DFT (r2SCAN) run on H-decorated B_Si near the interface of SiO2 on Si(001), interface model 3, z = 7.7 Å into Si, with z = 0 at interface 1 (remark: one site in one model; not checked against measurements) finished: binding energy (positive if bound) relative to interstitial H 8.3 Å into the Si (Fermi level at the VBM of Si) = 0.90 eV, binding energy (positive if bound) relative to interstitial H 8.3 Å into the Si (Fermi level at mid-gap of Si) = 0.90 eV, binding energy (positive if bound) relative to interstitial H 8.3 Å into the Si (Fermi level at the CBM of Si) = 0.47 eV